Calculated properties

| compound | symmetry | theory | result |
|---|---|---|---|
| trigonal Zn2TlCs3Br8 | P-3m1 | r²SCAN+rVV10 | hole mass (in the ab plane) 2.3 m_e; hole mass (along c) 6.3 m_e |
| monoclinic Ca2SbBr | C2/c | r²SCAN+rVV10 | hole mass (at 9° from [101]) 0.32 m_e; hole mass (along b) 1.0 m_e; hole mass (along [10−1]) 1.6 m_e |
| rhombohedral TlPF6 (thallous hexafluorophosphate) | R-3m | r²SCAN | hole mass (in the ab plane) 1.7 m_e; hole mass (along c) 2.5 m_e |
| orthorhombic POBr3 (phosphoryl tribromide) | Pnma | r²SCAN+rVV10 | hole mass (along b) 1.1 m_e; hole mass (along c) 4.3 m_e; hole mass (along a) 9.9 m_e |
| monoclinic C8H8S4 | P21/c | r²SCAN+rVV10 | hole mass (along b) 8.0 m_e; hole mass (at 2° from the normal to the ab plane) 8.6 m_e; hole mass (at 2° from a) 25 m_e |
| tetragonal Cs2SeBr2F4 | I4/mmm | r²SCAN+rVV10 | hole mass (along c) 0.13 m_e |
| rhombohedral VNaRb2F6 | R-3m | r²SCAN+U | hole mass (in the ab plane) 28 m_e |
| Cs2Tl2ZnF6 | C2/m | r²SCAN | hole mass (at 9° from the normal to the ab plane) 2.6 m_e; hole mass (along b) 3.1 m_e; hole mass (at 9° from a) 23 m_e |
| orthorhombic AlLi3As2 | Ibam | r²SCAN | hole mass (along c) 0.39 m_e; hole mass (along a) 0.49 m_e; hole mass (along b) 1.1 m_e |
| rhombohedral Ac2GeBr2 | R-3m | r²SCAN+rVV10 | hole mass (in the ab plane) 0.74 m_e; hole mass (along c) 37 m_e |
| rhombohedral CdNa3Cs3Br8 | R-3m | r²SCAN+rVV10 | hole mass (in the ab plane) 3.8 m_e; hole mass (along c) 16 m_e |
| monoclinic TlKSiTe2S | C2/m | r²SCAN+rVV10 | hole mass (along b) 0.19 m_e; hole mass (at 7° from a) 3.6 m_e; hole mass (at 7° from the normal to the ab plane) 16 m_e |
| NaFeV2O7 | C2 | r²SCAN+U | hole mass (at 24° from [101]) 7.2 m_e; hole mass (along [10−1]) 16 m_e; hole mass (along b) 28 m_e |
| Ac2SF4 | R-3m | r²SCAN | hole mass (in the ab plane) 1.5 m_e |
| monoclinic CrCuKF6 | P21/c | r²SCAN+U | hole mass (along b) 36 m_e; hole mass (along [101]) 44 m_e |
| triclinic InHg2NaBr4 | P1 | r²SCAN+rVV10 | hole mass (at 4° from a) 0.48 m_e; hole mass (at 25° from the normal to the ab plane) 2.0 m_e; hole mass (at 9° from the normal to the ac plane) 6.5 m_e |
| triclinic HfRbH2Cl8 | P-1 | r²SCAN+rVV10 | hole mass (at 17° from a) 5.2 m_e; hole mass (at 16° from the normal to the ac plane) 18 m_e; hole mass (at 14° from c) 45 m_e |
| orthorhombic IrLaSe3 | Pnma | r²SCAN | hole mass (along b) 0.60 m_e; hole mass (along c) 1.4 m_e; hole mass (along a) 1.6 m_e |
| monoclinic ScCeLi2Se4 | P2/m | r²SCAN | hole mass (along b) 13 m_e |
| monoclinic W2TaAlO8 | P2/c | r²SCAN+U | hole mass (along c) 4.8 m_e; hole mass (normal to the bc plane) 11 m_e; hole mass (along b) 18 m_e |
| monoclinic OsRb2Br4Cl2 | C2/m | r²SCAN+rVV10 | hole mass (along b) 1.4 m_e; hole mass (at 23° from [101]) 29 m_e |
| Sr11Ru10O33 | P-1 | r²SCAN | hole mass (at 2° from b) 3.5 m_e; hole mass (at 19° from [111]) 20 m_e |
| monoclinic C15H17CuN5O | P21 | r²SCAN+rVV10 | hole mass (along b) 26 m_e |
| monoclinic Na3NiAsO7C | P21/m | r²SCAN+U | hole mass (at 24° from the normal to the bc plane) 8.5 m_e; hole mass (at 5° from [10−1]) 26 m_e |
| β-lithium orthoarsenate | - | r²SCAN | hole mass (along a) 3.7 m_e; hole mass (along c) 5.2 m_e; hole mass (along b) 5.7 m_e |
| triclinic C10H8Cl2O4 | P-1 | r²SCAN+rVV10 | hole mass (at 10° from the normal to the ab plane) 6.5 m_e; hole mass (at 16° from [1−10]) 11 m_e; hole mass (at 9° from [110]) 15 m_e |
| tetragonal Nb2LaFrO7 | P4/mmm | r²SCAN | hole mass (in the ab plane) 2.1 m_e |
| Ca2CmNbO6 | Pc | r²SCAN | hole mass (at 4° from c) 17 m_e; hole mass (along b) 26 m_e; hole mass (at 4° from the normal to the bc plane) 34 m_e |
| BaCaMgSb2 | Cmc21 | r²SCAN+rVV10 | hole mass (along c) 0.16 m_e; hole mass (along b) 0.76 m_e; hole mass (along a) 0.90 m_e |
| CaPmReN4 | P21/m | r²SCAN | hole mass (along b) 0.64 m_e; hole mass (at 3° from c) 2.1 m_e; hole mass (at 3° from the normal to the bc plane) 16 m_e |
| monoclinic PaIn2NaSe4 | P2/m | r²SCAN+rVV10 | hole mass (at 6° from the normal to the ab plane) 0.35 m_e; hole mass (along b) 1.4 m_e; hole mass (at 6° from a) 3.9 m_e |
| monoclinic VCs2TeSe2 | C2/m | r²SCAN+rVV10 | hole mass (along b) 3.1 m_e; hole mass (along c) 15 m_e |